Relaxed structures from a DFT study of Ni on Al's site in Al4Sb3As (P-43m)

They can include metastable forms and reference structures, such as a clean host or a free molecule. Learned potentials proposed many of the starting structures, and made any amorphous part.

A periodic cell (Al47As12NiSb36, charge -2, atomic moments summing to 0.8 μB), relaxed in r2SCAN+rVV10:
96
Lattice="6.0351 12.0703 6.0351 6.0351 6.0351 -12.0703 -6.0351 12.0703 -6.0351" pbc="T T T"
Ni 1.377 19.481 -16.683
Sb 3.019 12.075 -15.084
Sb 0.006 15.117 -15.092
Sb 3.023 24.131 -15.077
Al 1.509 16.718 -13.574
Al 4.595 13.521 -13.505
Sb 3.046 9.058 -12.06
As 0.001 12.077 -12.068
As 6.034 12.062 -12.064
Sb -3.014 15.09 -12.062
Sb 3.003 15.096 -12.076
As 0.014 18.119 -12.099
As 6.028 18.113 -12.075
Sb 3.019 21.132 -12.095
As 6.038 24.149 -12.065
Al 4.628 10.603 -10.565
Al 1.436 13.538 -10.609
Al 7.486 13.503 -10.617
Al -1.432 16.684 -10.636
Al 4.591 16.655 -10.634
Al 1.453 19.567 -10.644
Al 4.578 22.693 -10.632
Sb 6.169 8.999 -9.169
Sb 3.049 6.041 -9.061
Sb 3.006 12.074 -9.052
Sb 3.022 18.108 -9.061
Sb 9.049 18.117 -9.054
Sb 6.041 21.129 -9.053
Sb 3.02 24.15 -9.05
Sb 0.007 9.055 -9.049
Sb -3.026 12.072 -9.022
Sb -0.036 15.088 -9.036
Sb 6.031 15.08 -9.049
Al 4.658 7.548 -7.552
Al 1.435 10.647 -7.467
Al 7.429 10.604 -7.517
Al 4.576 13.517 -7.478
Al 1.44 16.663 -7.496
Al 7.486 16.655 -7.49
Al 4.589 19.559 -7.487
Al 1.448 22.698 -7.483
Al 7.498 22.689 -7.467
Al 4.601 25.612 -7.492
Al -1.518 13.571 -7.406
Al 10.65 19.513 -7.449
Sb 3.03 9.051 -6.06
As 0.003 6.041 -6.031
Sb -3.017 9.078 -6.026
As -5.991 12.119 -6.007
As -0.025 12.078 -6.018
As 6.029 12.073 -6.026
Sb 3.01 15.096 -6.031
Sb 9.052 15.087 -6.027
As -0.004 18.096 -6.038
As 6.04 18.108 -6.034
Sb 3.025 21.13 -6.026
Sb -3.145 14.997 -5.881
Al 1.464 7.491 -4.586
Al 4.573 10.631 -4.591
Al 1.426 13.531 -4.581
Al 7.475 13.526 -4.592
Al -1.495 16.627 -4.633
Al 4.587 16.664 -4.585
Al 10.661 16.695 -4.647
Al 1.439 19.552 -4.598
Al 7.503 19.562 -4.587
Al 4.584 22.716 -4.568
Al -1.489 10.669 -4.523
Sb -3.094 12.194 -3.115
Sb 0.004 3.019 -2.987
Sb 3.015 6.021 -3.012
Sb 0.001 9.048 -3.023
Sb 6.035 9.058 -3.022
Sb 3.006 12.074 -3.008
Sb -0.022 15.097 -3.011
Sb 6.043 15.098 -3.005
Sb 3.018 18.114 -3.013
Sb 0.009 21.115 -3.023
Al 4.589 7.479 -1.455
Al -1.49 13.471 -1.49
Al 1.438 16.659 -1.454
Al 7.504 16.683 -1.45
Al -1.455 19.558 -1.456
Al 1.495 4.55 -1.386
Al 1.436 10.618 -1.44
Al 4.583 13.524 -1.443
Al 4.58 19.575 -1.433
Al 1.395 22.717 -1.415
Sb 3.02 9.046 0.001
As 6.036 12.072 0.007
Sb 3.015 15.095 0.009
Al 1.442 13.508 1.443
Al 4.581 10.62 1.455
Al 7.483 13.526 1.47
Al 4.602 16.655 1.464
Al 1.451 19.577 1.451

A periodic cell (Al47As12NiSb36, atomic moments summing to 2 μB), relaxed in r2SCAN+rVV10:
96
Lattice="6.0351 12.0703 6.0351 6.0351 6.0351 -12.0703 -6.0351 12.0703 -6.0351" pbc="T T T"
Al 1.453 16.696 -13.556
Sb 3.009 15.105 -12.087
As 0.002 18.1 -12.071
Sb 3.02 21.116 -12.08
Al 4.626 10.586 -10.617
Al 1.449 13.512 -10.623
Al -1.45 16.651 -10.625
Al 4.586 16.66 -10.625
Al 1.449 19.553 -10.628
Al 4.587 22.691 -10.625
Sb 6.137 8.97 -9.121
Sb 3.035 12.051 -9.056
Sb 6.039 15.087 -9.056
Sb 3.014 18.103 -9.054
Sb 0.002 21.115 -9.053
Sb 6.034 21.119 -9.053
Sb 3.017 24.136 -9.053
Sb 6.033 27.159 -9.056
Sb -0.009 15.079 -9.037
Al 4.621 7.479 -7.513
Al 1.447 10.616 -7.487
Al 7.474 10.607 -7.497
Al -1.474 13.515 -7.454
Al 4.589 13.518 -7.489
Al 1.448 16.656 -7.482
Al 7.483 16.661 -7.482
Al 4.585 19.55 -7.485
Al 1.444 22.691 -7.484
Al 7.485 22.689 -7.481
Al 4.59 25.589 -7.486
Sb 3.038 9.044 -6.048
As -6 12.09 -6
As 0.002 12.065 -6.035
As 6.032 12.063 -6.043
Sb 3.018 15.08 -6.034
Sb 9.052 15.083 -6.038
As -0.005 18.1 -6.038
As 6.033 18.105 -6.034
Sb 3.017 21.119 -6.037
Sb 9.062 21.114 -6.04
As 6.033 24.135 -6.036
Sb -3.081 15.008 -5.941
Ni -4.643 13.495 -4.65
Al 1.45 7.478 -4.589
Al 4.59 10.62 -4.588
Al -1.484 10.661 -4.584
Al 1.444 13.518 -4.588
Al 7.482 13.512 -4.593
Al -1.459 16.644 -4.599
Al 4.587 16.656 -4.591
Al 10.636 16.667 -4.601
Al 1.445 19.55 -4.588
Al 7.486 19.553 -4.592
Al 4.582 22.694 -4.584
Sb -3.119 12.186 -3.121
Sb 3.015 6.017 -3.003
Sb -0.015 9.069 -3.029
Sb 3.018 12.067 -3.023
Sb -0.009 15.08 -3.017
Sb 6.034 15.082 -3.02
Sb -3.018 18.097 -3.02
Sb 3.016 18.1 -3.018
Sb 9.058 18.1 -3.025
Sb -0.004 21.118 -3.018
Sb 6.031 21.116 -3.02
Sb 3.01 24.135 -3.012
Al -1.449 7.481 -1.452
Al 1.447 10.624 -1.451
Al -1.471 13.497 -1.473
Al 4.587 13.514 -1.452
Al 7.485 16.658 -1.454
Al 1.455 4.552 -1.412
Al 4.583 7.482 -1.448
Al 1.446 16.654 -1.45
Al -1.447 19.55 -1.447
Al 4.585 19.553 -1.446
Al 1.433 22.703 -1.434
As -0.001 6.031 -0.002
Sb 3.016 9.052 0.003
As -0.007 12.068 -0.009
As 6.036 12.07 -0.002
Sb 3.019 15.084 -0.002
Sb 9.049 15.081 -0.003
As 0 18.099 -0.001
As 6.034 18.1 -0.002
Sb 3.014 21.124 -0.002
Al 1.447 7.479 1.445
Al 4.589 10.627 1.448
Al 1.443 13.517 1.442
Al 1.446 19.555 1.445
Al 7.479 13.518 1.451
Al 4.591 16.653 1.45
Sb 3.015 12.068 3.016
Sb 6.032 15.078 3.027
Sb 3.014 18.099 3.014
Al 4.606 13.492 4.605

A periodic cell (Al23As6NiSb18, charge +1, net moment 2 μB), relaxed in HSE06:
48
Lattice="-6.0351 -6.0351 6.0351 -6.0351 6.0351 6.0351 -6.0351 0 -12.0703" pbc="T T T"
Sb -9.052 -0.044 -8.978
Al -7.489 1.483 -7.476
Al -10.634 -1.523 -7.391
As -12.064 -0.019 -6.001
As -6.071 0.018 -6.028
Sb -9.07 3.044 -6.036
Sb -9.035 -3.181 -5.89
Ni -10.715 -4.718 -4.68
Al -13.465 -1.505 -4.552
Al -7.478 -1.462 -4.57
Al -10.614 1.459 -4.576
Al -4.62 1.477 -4.591
Sb -11.957 -3.164 -3.061
Sb -15.048 -0.028 -3.005
Sb -9.049 -0.009 -3.019
Sb -3.05 0.012 -3.046
Sb -12.075 3.044 -3.025
Al -10.606 -1.479 -1.469
Al -7.484 1.47 -1.458
Al -10.672 4.692 -1.501
Al -4.571 -1.427 -1.431
Al -13.494 1.443 -1.446
As -0.074 -0.021 -0.061
Sb -9.057 3.093 -0.063
Sb -9.039 -3.017 0.019
As -12.027 -0.001 -0.037
As -6.037 0.015 -0.003
Al -13.523 -1.383 1.395
Al -10.602 1.478 1.405
Al -7.485 4.606 1.447
Al -7.461 -1.43 1.465
Al -1.478 -1.439 1.454
Al -4.576 1.416 1.482
Sb -15.076 0.171 2.942
Sb -12.099 -2.964 3.009
Sb -6.022 -3.036 3.029
Sb -9.051 0.025 3.005
Sb -12.023 3.03 3.021
Sb -6.046 3.004 3.005
Al -7.529 -4.573 4.557
Al -10.606 -1.437 4.591
Al -7.473 1.442 4.6
Al -13.462 1.497 4.622
As -12.057 0.001 6.043
Sb -9.058 3 6.044
Sb -9.053 -3.031 6.057
Al -10.597 1.428 7.506
Al -10.638 -1.436 10.607

A periodic cell (Al23As6NiSb18, net moment 3 μB), relaxed in HSE06 with forces of up to 0.21 eV/Å left:
48
Lattice="-6.0351 -6.0351 6.0351 -6.0351 6.0351 6.0351 -6.0351 0 -12.0703" pbc="T T T"
Sb -9.04 -0.029 -9.036
Al -10.642 -1.468 -7.461
Al -7.463 1.449 -7.501
Sb -9.046 3.024 -6.057
As -12.025 -5.992 -5.992
Sb -9.091 -3.058 -5.971
As -12.07 0.012 -6.029
As -6.044 0.001 -6.03
Ni -10.63 -4.612 -4.613
Al -13.492 -1.474 -4.595
Al -7.491 -1.459 -4.574
Al -10.614 1.464 -4.581
Al -4.596 1.462 -4.581
Sb -11.989 -3.071 -3.074
Sb -15.076 -0.03 -3.012
Sb -9.047 0.007 -3.013
Sb -3.024 0.01 -3.02
Sb -12.092 3.025 -3.013
Al -10.608 -1.466 -1.462
Al -10.642 4.608 -1.465
Al -4.578 -1.448 -1.448
Al -13.534 1.441 -1.435
Al -7.478 1.459 -1.448
Sb -9.046 -3.017 0.009
As -12.059 -0.005 -0.013
As -6.031 0.003 0.001
Sb -9.047 3.045 -0.018
Al -13.535 -1.428 1.429
Al -10.613 1.459 1.434
Al -7.474 -1.451 1.454
Al -4.577 1.44 1.465
Al -7.484 4.595 1.453
Sb -12.085 -2.989 3.018
Sb -6.04 -3.036 3.024
Sb -9.049 0.006 3.012
Sb -15.129 0.067 2.976
Sb -12.058 3.017 3.018
Sb -6.034 3.019 3.012
Al -7.473 -4.612 4.603
Al -10.613 -1.447 4.591
Al -13.52 1.459 4.583
Al -7.484 1.458 4.583
Al -4.61 4.598 4.601
Sb -9.049 -3.029 6.033
As -12.073 0.003 6.032
Sb -9.055 3.014 6.039
Al -10.61 1.44 7.489
Al -7.471 4.596 7.459

A periodic cell (Al23As6NiSb18, charge -1, net moment 2 μB), relaxed in HSE06 with forces of up to 0.23 eV/Å left:
48
Lattice="-6.0351 -6.0351 6.0351 -6.0351 6.0351 6.0351 -6.0351 0 -12.0703" pbc="T T T"
Sb -9.039 -0.012 -9.032
Al -7.449 1.5 -7.521
Al -10.578 -1.485 -7.431
As -6.043 0.011 -6.053
As -12.061 -0.007 -6.025
Sb -9.044 3.033 -6.04
Sb -9.099 -3.075 -5.912
Ni -10.678 -4.692 -4.663
Al -7.491 -1.453 -4.606
Al -10.613 1.465 -4.581
Al -4.599 1.464 -4.605
Al -13.468 -1.486 -4.542
Sb -11.942 -3.081 -3.079
Sb -6.036 -3.01 -3.016
Sb -15.065 -0.013 -2.999
Sb -9.045 0.002 -3.014
Sb -3.038 0.005 -3.039
Sb -12.075 3.032 -3.012
Al -10.635 -1.459 -1.463
Al -4.582 -1.454 -1.452
Al -7.483 1.462 -1.452
Al -10.598 4.637 -1.491
Al -13.545 1.494 -1.411
Sb -9.041 -3.004 0.001
As -12.075 0.006 -0.004
As -6.031 0.004 -0.001
Sb -9.063 3.034 -0.016
Al -10.624 1.458 1.442
Al -7.489 4.582 1.445
Al -7.47 -1.455 1.461
Al -13.555 -1.4 1.474
Al -4.567 1.437 1.457
Sb -12.077 -2.998 3.011
Sb -6.021 -3.019 3.039
Sb -9.048 0.006 3.017
Sb -15.123 0.121 2.978
Sb -6.036 3.005 3.005
Al -7.495 -4.608 4.577
Al -10.611 -1.455 4.594
Al -13.517 1.442 4.588
Al -7.474 1.445 4.595
Al -4.61 4.586 4.587
Sb -9.035 -3.017 6.046
As -12.062 0 6.044
Sb -9.063 3.002 6.037
As -6.071 6.018 6.005
Al -10.608 1.436 7.508
Al -7.487 4.584 7.462

A periodic cell (Al23As6NiSb18, charge -2, net moment 1 μB), relaxed in HSE06 with forces of up to 0.21 eV/Å left:
48
Lattice="-6.0351 -6.0351 6.0351 -6.0351 6.0351 6.0351 -6.0351 0 -12.0703" pbc="T T T"
Sb -9.03 0.007 -9.043
Al -7.458 1.528 -7.506
Al -10.54 -1.478 -7.435
As -6.033 0.021 -6.054
As -12.044 -6.019 -6.014
As -12.057 -0.017 -6.02
Sb -9.057 3.042 -6.025
Sb -9.102 -3.084 -5.926
Ni -10.714 -4.589 -4.655
Al -7.501 -1.456 -4.644
Al -10.616 1.467 -4.577
Al -4.587 1.466 -4.606
Al -13.476 -1.477 -4.506
Sb -11.971 -3.073 -3.053
Sb -6.058 -3.002 -3.011
Sb -15.077 0.007 -2.992
Sb -9.053 -0.016 -3.016
Sb -3.025 0.01 -3.029
Sb -12.066 3.04 -3.017
Al -10.676 -1.452 -1.454
Al -4.579 -1.46 -1.455
Al -7.491 1.454 -1.459
Al -10.576 4.65 -1.5
Al -13.544 1.528 -1.413
Sb -9.042 -2.998 -0.014
As -12.088 0.023 0.014
As -6.031 0.003 -0.001
Sb -9.065 3.027 -0.01
Al -1.425 -1.422 1.414
Al -7.487 4.574 1.448
Al -7.474 -1.459 1.461
Al -13.573 -1.385 1.503
Al -4.562 1.444 1.451
Al -10.636 1.467 1.455
Sb -15.176 0.134 2.935
Sb -12.075 -3.004 3.011
Sb -6.022 -3.008 3.05
Sb -9.05 0.008 3.021
Sb -6.027 3.005 3.012
Al -7.457 -4.631 4.609
Al -10.61 -1.462 4.599
Al -13.553 1.408 4.557
Al -7.469 1.442 4.605
Al -4.621 4.61 4.607
Sb -9.019 -3.014 6.046
As -12.068 0 6.04
Sb -9.057 3.008 6.049
Al -10.619 1.443 7.51

A periodic cell (Al23As6NiSb18, charge +3), relaxed in HSE06:
48
Lattice="-6.0351 -6.0351 6.0351 -6.0351 6.0351 6.0351 -6.0351 0 -12.0703" pbc="T T T"
Sb -9.052 -0.074 -8.992
Al -7.451 1.391 -7.509
Sb -9.025 3.014 -6.081
As -12.058 0.02 -6.031
As -6.038 0 -6.018
Sb -9.117 -3.159 -5.846
Ni -10.668 -4.754 -4.702
Al -13.445 -1.497 -4.655
Al -10.601 1.468 -4.578
Al -4.624 1.483 -4.573
Al -7.464 -1.451 -4.542
Sb -11.873 -3.194 -3.168
Sb -15.023 -0.073 -3.024
Sb -9.026 0.013 -3.022
Sb -3.046 -0.002 -3.038
Sb -12.096 3.019 -2.994
Al -10.537 -1.47 -1.475
Al -10.678 4.656 -1.484
Al -16.651 -1.427 -1.445
Al -4.58 -1.436 -1.436
Al -13.525 1.389 -1.43
Al -7.454 1.465 -1.437
Sb -9.034 3.081 -0.06
Sb -9.035 -3.059 0.009
As -12.023 -0.025 -0.048
As -6.021 0 0.001
As -0.041 0.021 -0.011
Al -13.522 -1.391 1.368
Al -7.45 -1.441 1.442
Al -10.584 1.455 1.378
Al -7.474 4.619 1.446
Al -1.472 -1.461 1.458
Al -4.582 1.421 1.495
Sb -15.141 0.211 2.923
Sb -6.013 -3.067 3.004
Sb -12.111 -2.957 3.018
Sb -9.037 0.003 2.985
Sb -12.016 2.983 2.999
Sb -6.045 3.021 3.014
Al -7.518 -4.566 4.558
Al -10.6 -1.429 4.578
Al -13.429 1.473 4.637
Al -7.485 1.454 4.568
Al -4.654 -1.506 4.653
Sb -9.066 -3.054 6.042
As -12.034 -0.018 6.047
Sb -9.047 2.999 6.024
Al -10.568 1.417 7.486

A periodic cell (Al23As6NiSb18, charge +3), relaxed in HSE06:
48
Lattice="-6.0351 -6.0351 6.0351 -6.0351 6.0351 6.0351 -6.0351 0 -12.0703" pbc="T T T"
Sb -9.049 -0.065 -8.999
Al -7.458 1.416 -7.503
Al -10.669 -1.494 -7.414
Sb -9.034 3.021 -6.072
As -12.053 0.016 -6.023
As -6.049 0.006 -6.02
Sb -9.081 -3.147 -5.881
Ni -10.682 -4.806 -4.707
Al -13.438 -1.488 -4.629
Al -7.472 -1.447 -4.56
Al -10.596 1.471 -4.576
Al -4.624 1.482 -4.589
Sb -11.902 -3.165 -3.111
Sb -15.027 -0.067 -3.013
Sb -9.024 0.01 -3.017
Sb -3.058 -0.004 -3.049
Sb -12.085 3.023 -3.004
Al -10.557 -1.46 -1.472
Al -10.675 4.673 -1.483
Al -4.58 -1.431 -1.436
Al -13.509 1.409 -1.434
Al -7.456 1.466 -1.444
As -0.09 -0.032 -0.074
Sb -9.04 3.071 -0.061
Sb -9.027 -3.054 0.01
As -12.02 -0.014 -0.044
As -6.022 0 -0.005
Al -1.476 -1.457 1.443
Al -13.517 -1.378 1.376
Al -7.445 -1.43 1.445
Al -10.59 1.46 1.39
Al -7.478 4.62 1.442
Al -4.581 1.414 1.478
Sb -6.009 -3.067 3.009
Sb -12.1 -2.964 3.014
Sb -9.031 0.006 2.993
Sb -15.084 0.171 2.979
Sb -12.024 2.988 3.005
Sb -6.049 2.998 2.996
Al -7.523 -4.575 4.548
Al -10.6 -1.422 4.582
Al -13.421 1.468 4.647
Al -7.478 1.454 4.581
Sb -9.058 -3.054 6.043
Sb -9.058 2.989 6.025
As -12.03 -0.02 6.057
Al -10.57 1.412 7.492
Al -10.637 -1.437 10.606

A periodic cell (Al23As6NiSb18, charge -3), relaxed in HSE06 with forces of up to 0.11 eV/Å left:
48
Lattice="-6.0351 -6.0351 6.0351 -6.0351 6.0351 6.0351 -6.0351 0 -12.0703" pbc="T T T"
Sb -9.003 0.018 -9.05
Al -7.415 1.559 -7.537
Al -10.514 -1.461 -7.434
As -6.028 0.024 -6.055
As -12.049 -0.001 -6.02
Sb -9.037 3.041 -6.027
As -11.961 -5.937 -5.943
Sb -9.181 -3.111 -5.883
Al -7.525 -1.467 -4.674
Ni -10.652 -4.619 -4.611
Al -10.608 1.483 -4.572
Al -4.576 1.454 -4.604
Al -13.441 4.646 -4.634
Al -13.453 -1.468 -4.486
Sb -11.91 -3.109 -3.131
Sb -6.074 -3.002 -3.009
Sb -15.067 0.016 -2.978
Sb -9.052 -0.016 -3.012
Sb -3.001 0.017 -3.015
Sb -12.066 3.042 -3.002
Al -10.711 -1.459 -1.474
Al -4.573 -1.465 -1.461
Al -7.487 1.443 -1.452
Al -10.555 4.649 -1.496
Al -16.689 -1.391 -1.384
Al -13.571 1.559 -1.375
Sb -9.049 -2.996 -0.022
As -12.099 0.027 0.024
As -6.018 0.001 0.005
Sb -9.061 3.012 0.007
Al -7.476 -1.463 1.46
Al -13.581 -1.382 1.53
Al -10.646 1.46 1.469
Al -4.543 1.451 1.454
Al -7.475 4.564 1.463
Sb -15.205 0.143 2.919
Sb -12.065 -3.015 3.019
Sb -9.05 0.005 3.031
Sb -6.001 3.014 3.03
Sb -6.014 -2.995 3.053
Al -7.41 -4.638 4.643
Al -10.606 -1.468 4.613
Al -13.57 1.379 4.551
Al -7.463 1.45 4.607
Sb -9 -3.006 6.052
As -12.06 0 6.056
Sb -9.042 3.021 6.059
Al -10.608 1.447 7.523

A periodic cell (Al23As6NiSb18, charge +2, net moment 1 μB), relaxed in HSE06:
48
Lattice="-6.0351 -6.0351 6.0351 -6.0351 6.0351 6.0351 -6.0351 0 -12.0703" pbc="T T T"
Sb -9.045 -0.065 -8.997
Al -7.452 1.414 -7.498
Al -10.672 -1.501 -7.412
Sb -9.036 3.027 -6.072
As -12.06 0.015 -6.023
As -6.038 0.005 -6.024
Sb -9.068 -3.127 -5.882
Ni -10.697 -4.774 -4.733
Al -13.455 -1.493 -4.63
Al -7.455 -1.446 -4.551
Al -10.596 1.462 -4.58
Al -4.608 1.488 -4.591
Sb -11.91 -3.137 -3.101
Sb -3.056 -0.001 -3.056
Sb -15.031 -0.061 -3.001
Sb -9.02 0.014 -3.017
Sb -12.085 3.027 -3.013
Al -10.549 -1.473 -1.473
Al -10.669 4.658 -1.491
Al -4.571 -1.43 -1.432
Al -13.496 1.404 -1.426
Al -7.457 1.473 -1.448
Sb -9.041 3.08 -0.064
Sb -9.014 -3.028 0.02
As -12.009 -0.018 -0.04
As -6.027 0.002 -0.002
Al -13.513 -1.393 1.374
Al -10.58 1.464 1.398
Al -7.481 4.607 1.44
Al -7.442 -1.441 1.464
Al -4.576 1.414 1.479
Sb -15.098 0.174 2.949
Sb -6.013 -3.066 3.026
Sb -12.095 -2.958 3.01
Sb -9.037 0.005 2.997
Sb -12.011 3.004 3.011
Sb -6.05 2.995 2.992
Al -7.531 -4.595 4.547
Al -10.599 -1.435 4.587
Al -7.485 1.449 4.579
Al -13.445 1.482 4.625
Al -4.608 4.577 4.566
Sb -9.052 -3.052 6.042
As -12.047 -0.012 6.042
Sb -9.068 2.981 6.033
As -6.119 5.993 5.97
Al -10.584 1.404 7.499
Al -7.519 4.562 7.478

A periodic cell (Al23As6NiSb18, charge +1), relaxed in HSE06:
48
Lattice="-6.0351 -6.0351 6.0351 -6.0351 6.0351 6.0351 -6.0351 0 -12.0703" pbc="T T T"
Sb -9.081 -0.089 -8.988
Al -7.457 1.407 -7.542
Al -10.665 -1.553 -7.369
Al -10.659 4.622 -7.439
As -6.026 0.02 -6.051
Sb -9.032 3.024 -6.087
As -12.065 0.001 -6.015
Sb -9.032 -3.121 -5.806
Ni -10.643 -4.733 -4.773
Al -13.468 -1.524 -4.626
Al -7.413 -1.433 -4.55
Al -10.594 1.456 -4.582
Al -4.599 1.491 -4.591
Sb -11.889 -3.186 -3.173
Sb -15.04 -0.069 -2.996
Sb -9.007 0.017 -3.027
Sb -3.054 0.002 -3.043
Sb -12.088 3.022 -3.008
Al -10.527 -1.521 -1.519
Al -10.649 4.681 -1.54
Al -4.569 -1.446 -1.437
Al -13.5 1.399 -1.413
Al -7.461 1.473 -1.448
As -11.992 -0.043 -0.061
Sb -9.047 3.096 -0.081
Sb -9.005 -3.033 0.013
As -6.024 0.008 0.008
As -0.104 0.022 0.06
Al -13.522 -1.398 1.364
Al -10.568 1.461 1.392
Al -7.493 4.603 1.44
Al -7.443 -1.458 1.463
Al -4.593 1.43 1.507
Sb -15.11 0.239 2.893
Sb -6.026 -3.074 3.043
Sb -12.106 -2.954 3.001
Sb -9.032 -0.003 2.996
Sb -11.998 3.011 3.003
Sb -6.051 3.042 3.031
Al -7.541 -4.609 4.578
Al -10.61 -1.442 4.58
Al -7.482 1.444 4.581
Al -13.452 1.485 4.588
Sb -9.08 -3.041 6.044
As -12.06 -0.008 6.033
Sb -9.075 2.976 6.031
Al -10.594 1.406 7.499
Al -7.545 4.534 7.487

A periodic cell (Al23As6NiSb18, charge +1), relaxed in HSE06 with forces of up to 0.10 eV/Å left:
48
Lattice="-6.0351 -6.0351 6.0351 -6.0351 6.0351 6.0351 -6.0351 0 -12.0703" pbc="T T T"
Sb -9.061 -0.067 -9.004
Al -7.455 1.419 -7.516
Al -10.66 -1.516 -7.397
Sb -9.036 3.025 -6.078
As -12.063 0.008 -6.017
As -6.019 0.025 -6.044
Sb -9.015 -3.075 -5.883
Ni -10.689 -4.726 -4.784
Al -13.465 -1.504 -4.616
Al -7.42 -1.425 -4.558
Al -10.591 1.457 -4.582
Al -4.587 1.489 -4.591
Sb -11.92 -3.103 -3.079
Sb -15.05 -0.063 -2.994
Sb -9.014 0.015 -3.023
Sb -3.051 -0.001 -3.043
Sb -12.078 3.02 -3.01
Al -10.544 -1.48 -1.476
Al -7.459 1.468 -1.453
Al -10.648 4.66 -1.512
Al -4.573 -1.449 -1.443
Al -13.494 1.405 -1.424
Sb -9.045 3.078 -0.072
Sb -9.004 -3.027 0.01
As -12.006 -0.015 -0.032
As -6.023 -0.001 0
Al -13.518 -1.403 1.378
Al -10.567 1.464 1.413
Al -7.494 4.597 1.438
Al -7.443 -1.458 1.464
Al -4.587 1.424 1.483
Sb -15.108 0.178 2.929
Sb -6.024 -3.064 3.045
Sb -12.094 -2.962 3.003
Sb -9.029 -0.007 3.005
Sb -12.018 3.007 3.004
Sb -6.054 3.009 3
Al -7.526 -4.62 4.573
Al -10.606 -1.445 4.586
Al -7.486 1.447 4.584
Al -13.463 1.471 4.592
Al -4.628 4.569 4.585
Sb -9.057 -3.041 6.044
As -12.059 -0.011 6.038
Sb -9.08 2.979 6.036
As -6.133 5.975 6.014
Al -10.599 1.408 7.5
Al -7.53 4.532 7.482

A periodic cell (Al23As6NiSb18, net moment 1 μB), relaxed in HSE06:
48
Lattice="-6.0351 -6.0351 6.0351 -6.0351 6.0351 6.0351 -6.0351 0 -12.0703" pbc="T T T"
Sb -9.063 -0.038 -8.991
Al -7.5 1.497 -7.489
Al -10.621 -1.525 -7.389
As -12.064 -0.016 -5.997
As -6.084 0.028 -6.03
Sb -9.081 3.062 -6.036
Sb -9.044 -3.155 -5.895
Ni -10.699 -4.741 -4.661
Al -7.484 -1.469 -4.57
Al -10.613 1.464 -4.572
Al -4.619 1.482 -4.597
Al -13.467 -1.52 -4.545
Sb -11.957 -3.134 -3.045
Sb -15.049 -0.029 -2.999
Sb -9.046 0 -3.017
Sb -3.057 0.022 -3.049
Sb -12.079 3.061 -3.033
Al -10.604 -1.489 -1.472
Al -7.488 1.475 -1.464
Al -10.669 4.697 -1.499
Al -4.567 -1.428 -1.436
Al -13.497 1.46 -1.442
As -0.074 0.008 -0.057
Sb -9.061 3.095 -0.062
Sb -9.031 -2.996 0.034
As -12.023 0.01 -0.035
As -6.038 0.02 -0.004
Al -13.531 -1.37 1.403
Al -1.474 -1.425 1.428
Al -10.599 1.485 1.423
Al -7.493 4.604 1.45
Al -7.459 -1.429 1.476
Al -4.583 1.426 1.478
Sb -12.099 -2.955 3.007
Sb -6.026 -3.029 3.039
Sb -9.046 0.027 3.017
Sb -15.058 0.178 2.987
Sb -12.027 3.041 3.028
Sb -6.049 3.011 3.007
Al -7.532 -4.588 4.556
Al -10.611 -1.435 4.598
Al -7.474 1.447 4.608
Al -13.461 1.507 4.635
Al -4.633 4.609 4.577
Sb -9.062 3.01 6.049
Sb -9.056 -3.024 6.051
As -12.056 0.012 6.056
Al -10.59 1.436 7.517

A periodic cell (Al23As6NiSb18, charge +1, net moment 2 μB), relaxed in DD-RSH-CAM with forces of up to 0.12 eV/Å left:
48
Lattice="-6.0351 -6.0351 6.0351 -6.0351 6.0351 6.0351 -6.0351 0 -12.0703" pbc="T T T"
Sb -9.048 -0.022 -9.013
Al -7.495 1.496 -7.48
Al -10.62 -1.48 -7.416
Sb -9.01 -3.099 -5.951
As -12.065 -0.012 -6.003
As -6.059 0.032 -6.038
Sb -9.078 3.038 -6.031
Ni -10.73 -4.718 -4.682
Al -7.471 -1.43 -4.588
Al -10.613 1.458 -4.577
Al -4.607 1.475 -4.602
Al -13.48 -1.468 -4.538
Sb -3.052 0.005 -3.05
Sb -12.001 -3.088 -3.018
Sb -15.069 -0.007 -2.995
Sb -9.043 0 -3.014
Sb -12.072 3.037 -3.036
Al -10.616 -1.449 -1.459
Al -7.478 1.468 -1.458
Al -10.666 4.666 -1.479
Al -4.577 -1.431 -1.438
Al -13.489 1.46 -1.444
Sb -9.036 -3.013 0.013
As -12.03 0.011 -0.017
As -6.036 0.004 -0.009
Sb -9.055 3.067 -0.045
Al -1.487 -1.452 1.432
Al -13.507 -1.405 1.405
Al -10.606 1.477 1.428
Al -7.481 4.599 1.448
Al -7.458 -1.43 1.463
Al -4.578 1.419 1.453
Sb -12.075 -2.982 3.015
Sb -6.024 -3.031 3.038
Sb -9.048 0.012 3.01
Sb -15.025 0.072 3.016
Sb -12.046 3.027 3.019
Sb -6.041 2.98 2.993
Al -7.524 -4.589 4.556
Al -10.602 -1.438 4.603
Al -7.471 1.44 4.603
Al -13.461 1.475 4.632
Al -4.616 4.582 4.561
As -6.139 5.96 5.939
Sb -9.077 2.98 6.041
Sb -9.036 -3.031 6.058
As -12.052 -0.008 6.055
Al -10.614 1.433 7.512
